MACE-MPA-0 (machine-learned potential) predicts that trirutile Ta2VO6 (+3% (001) biaxial strain, out-of-plane dimension fixed) (remark: not the ground state) has an energy relative to the unstrained cell of 24.61 meV/atom and a mean in-plane stress, positive in tension of 10.26 GPa.
DD-r2SCANH predicts that MgZnC2N4 [R-3m, No. 166] has a calculated smallest direct gap of 5.386 eV.
GGA-PBEsol gives CGe8Si3 [P3m1, No. 156] a density of states within about 0.4 eV of the Fermi level of 0.123 states/eV per atom.
r2SCAN+D3(BJ) predicts that Sn4H6Cl10Si4 [P-1, No. 2] (remark: doubtful) has a hole mass (harmonic mean over directions) of 1.795 m_e.
r²SCAN gives Ag2BiGaSe4 [P1, No. 1] (Cm configuration) a density of states within about 0.4 eV of the Fermi level of 0.167 states/eV per atom and an energy relative to the C2/m order of 13.21 meV/atom.
HSE gives Mn8Sn [I4/mmm, No. 139] a volume of 11.3 Å³/atom.
PET-OMat-S (machine-learned potential) predicts that Cd2InVAs4 [I-4, No. 82] has a volume of 27.3 Å³/atom.
HSE gives Ga7P2N4Sb [R3m] a density of states within about 0.4 eV of the Fermi level of 0.097 states/eV per atom.